Al4In2PSb5 (Aem2)
functional: PBEsol
hole effective mass m_h* harmonically averaged over directions: 0.139 m_e
enthalpy of mixing ΔH_mix from the Pmm2 end members In6PSb5 and Al6PSb5: 2.708 meV atom⁻¹

Sc3CAs (100) surface (No. 63), thickness t = 7.1 Å
functional: r²SCAN
surface energy per unit area: 1.68 J/m^2

rhombohedral TaBiBa2O6, La incorporated on the Ba sublattice, 1 out of 8
functional: Hartree-Fock
computed electronic gap between occupied and empty levels: 7.932 eV

AuRhMg2 (110) surface (No. 225), thickness t = 6.7 Å
functional: r2SCAN+SOC
D(E) averaged from about 0.2 eV below to about 0.2 eV above E_F: 0.422 states/eV per atom

PdPt3Se8 (No. 166), sheet, 1-layer
functional: rVV10
VBM depth below vacuum: 5.74 eV

ordered Sn0.5Ge0.5S0.5Se0.5 (No. 6)
functional: r2SCAN+rVV10
computed largest spacing between adjacent energy levels near the Fermi level: 0.391 eV
computed electronic gap between occupied and empty levels: 0.391 eV

H3SeBr (R3m)
functional: PET-MAD-S 1.6+D3(BJ) (machine-learned potential)
remark: doubtful: it relaxed to a cell whose proportions differ from the given one's by over 8%
bulk modulus B: 14 GPa

MoO2Cl2, H incorporated on the O sublattice (site 2 of 2) in a sheet, 1 out of 8
functional: r²SCAN
electron affinity (EA): 6.07 eV

MgSrBaAs2 (010) surface (No. 36), thickness t = 17.3 Å
functional: HSE06
computed E_gap: 1.42 eV

ordered Hg0.2Zn0.8S0.6Se0.4 (100) surface (No. 44), thickness t = 3.9 Å
functional: LDA
VBM depth below vacuum: 5.70 eV

Al5Ti (010) surface (No. 12), thickness t = 12.8 Å
functional: PBEsol+DMFT
computed E_gap: 0.00 eV

Ta2O5 (Cmmm), Pd substituting for Ta, 25% Pd
functional: r²SCAN
lattice parameter along the a axis: 3.870 Å
unit-cell edge length b: 12.82 Å
cell parameter along the c axis: 3.832 Å
average distance from the impurity site to the 6 nearest atoms: 1.959 Å
change in cell volume per atom: -1.493 %

Y3Rh9Sn3Si2 (P-62m), Lu substituting for Y, 1 in 6
functional: PBEsol
substitution energy: 0.00 eV

AlCuAg2 (No. 99), Sn incorporated on the Al sublattice, 1 out of 8
functional: r²SCAN
lattice parameter along the a axis: 3.002 Å
cell parameter along the c axis: 6.852 Å
average distance from the impurity site to the 13 nearest atoms: 2.864 Å
change in cell volume per atom: 2.116 %

AlPt7 (No. 225), neutral missing Pt atom (next to 2 Al and 10 Pt), 32 atoms per supercell
functional: HSE06
D(E) averaged from about 0.4 eV below to about 0.4 eV above E_F: 0.710 states/eV per atom

PbIn2HgCl4 (010) surface (No. 12), thickness t = 10.8 Å
functional: r2SCAN+SOC
remark: doubtful: it includes the strain energy of another functional's geometry
surface energy per unit area: 0.19 J/m^2